Simulation summary

| crystal | space group | system | functional | remark | result |
|---|---|---|---|---|---|
| SiH3(NMe2) adsorbed on bare monoclinic HfO2(001) | - | non-dissociative adsorption, θ = 0.95 nm⁻² | r2SCAN+rVV10 | the surface is metastable, as it has a lower form; at best metastable, as a reacted form is lower in r2SCAN+rVV10; a bond of the surface opens | minimum Si-Hf distance between adsorbate Si and surface Hf 2.94 angstrom; minimum H-Hf distance between adsorbate H and surface Hf 2.01 angstrom; minimum Si-O distance between adsorbate Si and surface O 1.67 angstrom; largest Si-H bond length change, adsorbed minus free molecule 0.136 angstrom; largest Si-N bond length change, adsorbed minus free molecule -0.029 angstrom |
| the reaction SiBr4* → SiBr3* + Br* on Si-terminated C54-TiSi2(111) | - | - | harmonic transition-state theory on optB88-vdW//rev-vdW-DF2 | the same calculation in rev-vdW-DF2 missed its lab check on barriers | log10 of the forward rate coefficient in s⁻¹ at 200 °C 8.5; log10 of the forward rate coefficient in s⁻¹ at 300 °C 9.3; log10 of the forward rate coefficient in s⁻¹ at 400 °C 9.8; log10 of the site-normalized backward rate constant in s⁻¹ at unit coverages, 300 °C 0.0; common logarithm of the reaction probability per molecule striking the surface from the gas at 300 °C -2.5 |
| bare Mo(110) | - | band of the scissor of CH2 bonded to C and S (one mode per cell) at the reacting site after the step EtSH → SEt* + H* (EtSH dissociates at a bond to H), 1.1 nm² cell | r2SCAN+rVV10 | not checked against measurements; the product may have lower forms | infrared intensity per cell for polarization perpendicular to the surface 0.6 km/mol |
| W | Im-3m | free-standing 0.22 nm thick (110) film, 1 atomic layer, 300 K, current along [1-1-1] | r2SCAN | not checked against measurements | width-normalized ballistic conductance 8.88 G₀/nm; G_ballistic/A 3.07 ×10¹⁵ S/m²; ballistic conductance per unit area relative to bulk 3.68; σ/σ_bulk (same constant τ) 3.13 |
| electron-induced loss of a singly charged fluorine cation from gas-phase RhF5 leaving neutral RhF4 and 2 free electrons | - | - | B2GP-PLYP-D3(BJ)//ωB97X-D3(BJ) | not checked against measurements | thermochemical onset at 0 K 18.86 eV |
| B-niobia | C2/c | Cl_O, 8f site, 2-fold Nb coordination, ⟨d⟩ = 1.94 Å | r2SCAN | - | Bader charge on Cl for defect charge state q = +1 -0.57 e |
| a shorted capacitor of tetragonal (P4mm) BaTiO3 (001) between Pt(001) electrodes | - | 17 cation planes thick, ending in TiO2, at -3% biaxial strain, fcc Pt strained to fit the film, abrupt single-domain model | RPBE on r2SCAN+rVV10 geometries | not checked against measurements; a band edge is near the Fermi level in r2SCAN+rVV10, so carriers may spill into the film | internal electric field along the film normal (positive along the polarization) -1.8 MV/cm |
| isolated neutral Be–Cu diatomic system | - | lowest electronic state found, relative to the separated-atom limit | scalar-relativistic PBE0 | not checked against measurements | interatomic potential at 0.8 Å 48.09 eV; interatomic potential at 0.9 Å 29.15 eV; interatomic potential at 1 Å 18.16 eV; interatomic potential at 1.1 Å 11.46 eV; interatomic potential at 1.2 Å 7.124 eV; interatomic potential at 1.3 Å 4.197 eV |
| gaseous In(OAc)3 | - | name: tris(acetato)indium | ωB97M-V without VV10//ωB97X-D3(BJ) | - | net dipole moment 0.15 D |
| 4H-polytype SiC(11-20) otherwise covered by H | - | reaction BH3(g) → BH2* + H* (dissociative adsorption; BH2 goes to the C atom and H to the Si atom) at two bonded surface atoms (bare Si and bare C), periodic surface cell, 1.07 nm² | r2SCAN+rVV10 | not checked against measurements; the adsorbed state is at another site | adsorption energy before reaction, E(adsorbed) − E(separated) -0.96 eV |
| half-Heusler BiNiMg | - | - | TASK | not checked against measurements | specific Sharvin conductance, (001) plane 0.668 ×10¹⁵ S/m²; specific Sharvin conductance, (110) plane 0.658 ×10¹⁵ S/m²; specific Sharvin conductance, (111) plane 0.685 ×10¹⁵ S/m²; direction-averaged specific Sharvin conductance 0.671 ×10¹⁵ S/m² |
| pseudomorphic V on fcc Co(110) | - | - | rev-vdW-DF2 | the same calculation in r2SCAN+rVV10 missed its lab check on wetting; the program warned about an electronic state | binding energy per atom of the first monolayer relative to free atoms (positive = bound) 5.55 eV |